Simulation summary

| formula | symmetry | case | functional | remark | result |
|---|---|---|---|---|---|
| MgAg2Zn | Fm-3m | (001) top surface, current in that plane and perpendicular to [110], single crystal with fully diffuse surfaces | r2SCAN + a Boltzmann size-effect model | not checked against measurements; its bulk resistivity comes from a calculation that missed its lab check | thin-film resistivity at 295 K and 5 nm thickness 13.3 μΩ cm; thin-film resistivity at 295 K and 10 nm thickness 9.31 μΩ cm; thin-film resistivity at 295 K and 20 nm thickness 7.05 μΩ cm |
| amorphous InGaZnO_x (In/Ga/Zn molar ratio 1/1/4) | - | In atom (neighbours O at 2.10, 2.14, 2.15, 2.16 and 2.36 Å; nearest metal In at 3.23 Å; 3.93 Å from the defect) at an O vacancy holding one H (charge 0; as H on metal; the missing O was bonded to 2 In and 2 Zn; nearest metals In at 1.9 Å, In at 2.2 Å, Zn at 2.3 Å, Zn at 2.5 Å and In at 3.5 Å) | LAK on r2SCAN geometries | a learned potential made the glass; it may ionize in a larger cell; this form is never the stable one in HSE06 | site-projected s spin magnetisation (PAW sphere) 0.001 electrons; on-site p spin magnetisation within the PAW radius 0.000 electrons; l = 2 spin population in the atom's PAW augmentation sphere 0.000 electrons |
| amorphous SiO2 with 4.1 OH per nm² | - | Si atom (in a molecule with no bond to the surface; bonded to 2 H and 2 N) of intact adsorbed SiH2(NHtBu)2, coverage 0.69 per nm² | PBEsol ΔSCF on r2SCAN+rVV10 geometries | not checked against measurements; one small patch, and a learned potential made the glass; the surface is metastable, as it has a lower form | core-level Si 2p3/2 binding-energy shift (relative to Si bonded to 2 H and 2 N in gaseous SiH2(NHtBu)2) 0.11 eV |
| the gas-phase reaction [PbH2]2 → 2 PbH2 | - | - | CCSD(T)//PBE0-D3(BJ) | not checked against measurements | enthalpy of dissociation at 298 K 134.7 kJ/mol |
| amorphous InGaZnO_x (In/Ga/Zn molar ratio 4/1/1) | - | O atom (neighbours In at 2.06 Å (which has 5 O), In at 2.12 Å (5 O), In at 2.14 Å (5 O); 2.24 Å from the defect) at an O vacancy (charge +2; the missing O was bonded to 4 In; nearest metals In at 2.3 Å, In at 2.3 Å, In at 2.5 Å, In at 2.6 Å and Ga at 3.7 Å) | LAK on r2SCAN geometries | such values missed their lab check; a learned potential made the glass | ¹⁷O quadrupolar coupling constant C_Q 5.33 MHz; EFG asymmetry parameter η 0.07 |
| gas-phase reaction Ag(NH2) → Ag + NH2 | - | - | ωB97M-V//PBE0-D3(BJ) | not checked against measurements | bond strength as the dissociation enthalpy at T = 298 K 188.2 kJ/mol; reaction Gibbs free energy at 298 K and 1 bar 156 kJ/mol; reaction Gibbs free energy at 500 K and 1 bar 134 kJ/mol; reaction Gibbs free energy at 700 K and 1 bar 111 kJ/mol |
| an O vacancy near the interface of amorphous Al2O3 on bixbyite In2O3(001) | - | 1.9 Å into the amorphous Al2O3 from interface 1, at a site bonded to 3 Al | DFT-HSE06 | one site in one model | total spin magnetic moment (q = +2) 0.00 μB; shortest Al-Al distance across the vacancy in charge state +2 3.90 Å |
| TiN | - | after r2SCAN structural relaxation | r2SCAN + Boltzmann transport with a constant mean free path | this method missed its lab check | ordinary low-field Hall coefficient R_H at 295 K (negative for electrons) -0.873 ×10⁻¹⁰ m³/C |
| amorphous Si3N4, surface groups: 4.3 NH2/nm² + 4.3 NH/nm² | - | reaction [C5H7O2]* + MoCp2H2 → H* + [C5H7O2]MoH(C5H5)2 (MoCp2H2 = bis(cyclopentadienyl)dihydridomolybdenum) at a full inhibitor layer of acetylacetone (enol) (bound by Hacac + NH2* → C5H7O2* + NH3; 3.4 per nm²), less one molecule per cell,, cell footprint 1.16 nm² | rev-vdW-DF2//r2SCAN+rVV10 | not checked against measurements; its edge-sharing tetrahedra may be unusually reactive; one patch of a glass that a learned potential made; the slab has a lower form | reaction energy to the adsorbed products, relative to the separated reactants 0.11 eV |
| H-covered 4H-SiC(0001) | - | reaction NH2(g) + H* → NH3(g) (abstraction by a radical) at a surface Si atom, 0.98 nm² cell | r2SCAN+rVV10 | not checked against measurements | pre-reaction adsorption energy (negative = energetically favorable) -0.13 eV; overall reaction energy ΔE (isolated reactants → isolated products) -0.88 eV; reaction energy ΔE_r before product desorption, referenced to the separated reactants -1.01 eV; energy of desorption of the volatile reaction product 0.13 eV |
| beta-Ga2O3 | - | carbon-for-oxygen substitution neighboring a calcium-for-gallium substitution, C1-symmetric configuration at the Ga (CN 6) and O (CN 3) positions, charge 0 | HSE06 at r2SCAN's lattice | - | C–O bond length at the defect 1.413 Å |
| a bilayer of MoSSe (Se-Mo-S from the bottom) on MoSe2 in AbA CbC stacking | - | sites lettered from the bottom, anions in capitals, strained to a common lattice | r2SCAN+rVV10 | not checked against measurements | zone-center VBM energy with the top-side vacuum level set to zero -6.056 eV; contribution of layer 1 from the bottom to the valence band maximum 19 %; contribution of layer 2 from the bottom to the valence band maximum 81 %; E_CBM at K w.r.t. the vacuum above the top surface -4.725 eV; layer 1 character of the conduction-band minimum (bottom layer = 1) 0.00 %; layer 2 character of the conduction-band minimum (bottom layer = 1) 100 % |